The (010) surface of Ru3Co2Cu in Amm2 (5.2 Å film) was studied in DFT-PBEsol, where its surface energy equals 3.01 J m-2.

Within DFT-HSE06, the Sr₄GaBi(010) surface in C2/c, no. 15 (14.7 Å thick layer) (remark: doubtful: it includes the strain energy of another functional's geometry) is found to have a surface energy of 0.32 J m-2.

Within r²SCAN+SOC, the RbSrCl₃(001) surface in Pnma, no. 62 (11.4 Å thick layer) (remark: doubtful: it includes the strain energy of another functional's geometry) is found to have a surface energy of 0.29 J m-2.

Within r²SCAN+rVV10, the (010) surface of BiGaO3 in Pmc21 (11.8 Å film) is found to have a surface energy of 1.37 J m-2.

A (001)-oriented surface of In₂Se (indium(I) selenide) in C2/m, no. 12 (12.2 Å thick layer) was studied in DFT-PBEsol, where its surface energy equals 0.36 J m-2.

Within HSEsol, the Ti₄Nb₄Ir(100) surface in I4/mmm, no. 139 (9.6 Å thick layer) (remark: doubtful: it includes the strain energy of another functional's geometry) is found to have a surface energy of 2.08 J m-2.

Within optB86b-vdW, the Sc₅Ru₄Rh(101) surface in P4/mmm, no. 123 (9.3 Å thick layer) (remark: doubtful: it includes the strain energy of another functional's geometry) is found to have a surface energy of 2.51 J m-2.

Within DFT-PBEsol, the Sc₃RhGa₃Si₂(10-10) surface in P-62m, no. 189 (11.3 Å thick layer) is found to have a surface energy of 1.51 J m-2.

the Ti₄Nb₄Zn(100) surface in I4/mmm, no. 139 (4.7 Å thick layer) was studied in r²SCAN+rVV10, where its surface energy equals 2.34 J m-2.

Within MACE-MPA-0 (machine-learned potential), the CaNbRh₂(110) surface in P4/mmm, no. 123 (4.4 Å thick layer) is found to have a surface energy of 1.10 J m-2.

The (11-20) surface of SrPtPdO6 in P312 (7.8 Å film) was studied in DFT-PBEsol, where its surface energy equals 1.30 J m-2.

A (100)-oriented surface of HfO₂ (hafnia) in C2/m, no. 12 (10.3 Å thick layer) was studied in WC (remark: doubtful: it includes the strain energy of another functional's geometry), where its surface energy equals 1.08 J m-2.